Computed values

ordered Ga₀.₂₅Al₁.₇₅O₃ (R3̄, No. 148), 2p core orbital of aluminum, reference: aluminium, in space group 225; DFT-r2SCAN; binding energy from the valence band top: 71.88 eV; binding energy shift: -0.82 eV; initial state part of the shift: -3.27 eV; screening part of the shift: 2.45 eV
chalcopyrite magnesium silicon phosphide (I4̄2d, No. 122), 2p core orbital of magnesium, reference: magnesium, in space group 194; DFT-r2SCAN; binding energy from the valence band top: 49.11 eV; binding energy shift: -0.39 eV; initial state part of the shift: -1.34 eV; screening part of the shift: 0.95 eV
BaCu2SnS4 (P3121), Cu 2p core level, reference: copper, in space group 225; DFT-r2SCAN; binding energy from the valence band top: 932.25 eV; binding energy shift: -0.45 eV; initial state part of the shift: -1.44 eV; screening part of the shift: 1.00 eV
skutterudite iridium triphosphide (Im3̄, No. 204), 4f7/2 core orbital of iridium; DFT-HSE06; binding energy from the valence band top: 61.31 eV
Ba3SiO5 (I4/mcm), Si 2p3/2 core level; DFT-HSE06; binding energy from the valence band top: 98.80 eV
Al₇BN₈ (Cm, No. 8), 1s core orbital of boron; DFT-HSE06; binding energy from the valence band top: 188.66 eV
V₂Se₉ (C2/c, No. 15), 3d core orbital of selenium, reference: 2H-NbSe2, in space group 194; DFT-r2SCAN; binding energy from the valence band top: 54.10 eV; binding energy shift: 1.00 eV; initial state part of the shift: 0.69 eV; screening part of the shift: 0.31 eV
indium oxyfluoride (Fddd, No. 70), 3d core orbital of indium, reference: indium, in space group 139; DFT-r2SCAN; binding energy from the valence band top: 442.81 eV; binding energy shift: -1.09 eV; initial state part of the shift: -3.08 eV; screening part of the shift: 1.98 eV
MgVO₃ (Cmcm, No. 63), 2p3/2 core orbital of magnesium; DFT-HSE06; binding energy from the valence band top: 48.22 eV
BaZn(BO₃)F (P6̄, No. 174), 1s core orbital of boron, reference: ZrB2, in space group 191; DFT-r2SCAN; binding energy from the valence band top: 188.94 eV; binding energy shift: 1.04 eV; initial state part of the shift: -1.93 eV; screening part of the shift: 2.97 eV
tantalum oxynitride (C2/m, No. 12), 4f7/2 core orbital of tantalum; DFT-HSE06; binding energy from the valence band top: 22.91 eV
lanthanum heptatantalate (P6̄c2, No. 188), 4f7/2 core orbital of tantalum; DFT-HSE06; binding energy from the valence band top: 22.80 eV
chalcopyrite magnesium germanium arsenide, 3d5/2 core orbital of arsenic; DFT-HSE06; binding energy from the valence band top: 39.76 eV
silver(II) hexafluoroantimonate (P1̄, No. 2), 1s core orbital of fluorine; DFT-HSE06; binding energy from the valence band top: 679.95 eV
CaYO(BO3) (Pnma), Y 3d5/2 core level; DFT-HSE06; binding energy from the valence band top: 152.98 eV
monoclinic yttrium oxytungstate, 3d core orbital of yttrium, reference: yttrium, in space group 194; DFT-r2SCAN; binding energy from the valence band top: 154.78 eV; binding energy shift: -1.02 eV; initial state part of the shift: -3.35 eV; screening part of the shift: 2.33 eV
chalcopyrite BeGeAs₂, 3d core orbital of arsenic, reference: arsenic, in space group 166; DFT-r2SCAN; binding energy from the valence band top: 40.71 eV; binding energy shift: -0.99 eV; initial state part of the shift: -1.36 eV; screening part of the shift: 0.37 eV
ordered Mg₀.₇₅Cd₀.₂₅Te (P4̄3m, No. 215), 3d core orbital of cadmium, reference: cadmium, in space group 194; DFT-r2SCAN; binding energy from the valence band top: 404.33 eV; binding energy shift: -0.87 eV; initial state part of the shift: -1.84 eV; screening part of the shift: 0.97 eV
Sc₂TeSe₂ (Immm, No. 71), 3d5/2 core orbital of tellurium; DFT-HSE06; binding energy from the valence band top: 568.59 eV
MnSiO3 (P21/c), O 1s core level; r2SCAN+U; binding energy from the valence band top: 530.50 eV
InSbS₃ (Pnma, No. 62), 2p core orbital of sulfur, reference: 2H-TaS2, in space group 194; DFT-r2SCAN; binding energy from the valence band top: 160.42 eV; binding energy shift: -0.39 eV; initial state part of the shift: -0.58 eV; screening part of the shift: 0.19 eV
orthorhombic lanthanum gallate, 2p3/2 core orbital of gallium; DFT-HSE06; binding energy from the valence band top: 1111.59 eV
Ga8SbAs7 (F-43m), Ga 2p3/2 core level; DFT-HSE06; binding energy from the valence band top: 1113.81 eV
ordered GeTe₀.₅Se₀.₅ (R3̄m, No. 166), 3d core orbital of germanium, reference: germanium, in space group 227; DFT-r2SCAN; binding energy from the valence band top: 30.11 eV; binding energy shift: 0.75 eV; initial state part of the shift: 0.89 eV; screening part of the shift: -0.13 eV
InSbSe₃ (Pnma, No. 62), 3d core orbital of selenium, reference: 2H-NbSe2, in space group 194; DFT-r2SCAN; binding energy from the valence band top: 52.96 eV; binding energy shift: -0.14 eV; initial state part of the shift: -0.37 eV; screening part of the shift: 0.23 eV
chalcopyrite silver aluminum selenide, 3d core orbital of selenium, reference: 2H-NbSe2, in space group 194; DFT-r2SCAN; binding energy from the valence band top: 53.65 eV; binding energy shift: 0.55 eV; initial state part of the shift: -0.32 eV; screening part of the shift: 0.87 eV
zircon lutetium orthovanadate, 4d5/2 core orbital of lutetium; DFT-HSE06; binding energy from the valence band top: 187.66 eV
barium pyrovanadate (P1̄, No. 2), 1s core orbital of oxygen, reference: IrO2, in space group 136; DFT-r2SCAN; binding energy from the valence band top: 527.86 eV; binding energy shift: -2.14 eV; initial state part of the shift: -3.56 eV; screening part of the shift: 1.42 eV
sanmartinite (zinc tungstate), 1s core orbital of oxygen, reference: IrO2, in space group 136; DFT-r2SCAN; binding energy from the valence band top: 528.26 eV; binding energy shift: -1.74 eV; initial state part of the shift: -3.03 eV; screening part of the shift: 1.29 eV
LaY7O12 (I212121), O 1s core level, reference: IrO2, in space group 136; DFT-r2SCAN; binding energy from the valence band top: 527.54 eV; binding energy shift: -2.46 eV; initial state part of the shift: -4.08 eV; screening part of the shift: 1.63 eV
La₂ZnO₄ (C2/m, No. 12), 2p3/2 core orbital of zinc; DFT-HSE06; binding energy from the valence band top: 1017.02 eV
zinc-blende cadmium telluride (F4̄3m, No. 216), 3d5/2 core orbital of cadmium; DFT-HSE06; binding energy from the valence band top: 402.15 eV